Calculations on a selenium dopant on an arsenic site (site 1 of 4) in ordered GaP0.2As0.8 in Cm (1/20 substitution) with PBEsol (remark: doubtful) yield a substitution energy E_sub of 0.16 eV.

Calculations on a bismuth dopant on a tellurium site in Sn3Se2Te in P-3m1 (1/4 substitution) with PBEsol yield a substitution energy E_sub of 1.01 eV.

With PBE, we obtain for a cadmium dopant on a scandium site (6-fold site) in ScGaO3 in Cm (1/6 substitution) a substitution energy E_sub of 7.40 eV.

With rVV10, we obtain for a chlorine dopant on a nitrogen site in WC-type niobium nitride in P-6m2 (1/18 substitution) (remark: doubtful: it includes the strain energy of another functional's geometry) a substitution energy E_sub of 4.32 eV.

Calculations on a sulfur dopant on a bromine site in CdI2-type magnesium bromide in P-3m1 (-0.5% biaxial strain in the (0001) plane, 1/18 doping) with MACE-MPA-0+D3(BJ) (machine-learned potential) yield a substitution energy E_sub of 1.66 eV.

With rev-vdW-DF2, we obtain for Sb substituting for Sn (site 5 of 5) in Si6GeSn5 in P3m1 (1 in 15) (remark: doubtful: it includes the strain energy of another functional's geometry) a substitution energy E_sub of 0.56 eV.

With PBE+D3(BJ), we obtain for a tin dopant on an indium site (12-fold site) in ordered In0.6Ga0.4 in I4/mmm (1/15 substitution) (remark: doubtful: it includes the strain energy of another functional's geometry) a substitution energy E_sub of 0.08 eV.

Calculations on Hg substituting for Al (next to 3 As and 1 P) in Al2PAs in P3m1 (1 in 18) with rSCAN (remark: doubtful: it includes the strain energy of another functional's geometry) yield a substitution energy E_sub of 2.51 eV.